Computed values

vdW-DF-cx gives laitakarite (Bi4Se3) (space group R-3m) (-4.5% uniaxial strain along [1-100]) (remark: without LO-TO splitting) a highest-frequency Γ mode without LO–TO splitting of 167 cm^-1.
r2SCAN meta-GGA predicts that orthorhombic MgNb2O5 (space group Cmcm) has a mean atomic volume of 14.1 Å³ per atom.
MS2 predicts that CdMg4S4Se (space group I-4m2) (remark: doubtful: it includes the strain energy of another functional's geometry) has an enthalpy of formation of -1.33 eV atom⁻¹.
r²SCAN+D3(BJ) predicts that rhombohedral FrKBr2 (space group R-3m) (at the lattice parameters of FrKCl2) has a static dielectric constant κ of 4.4.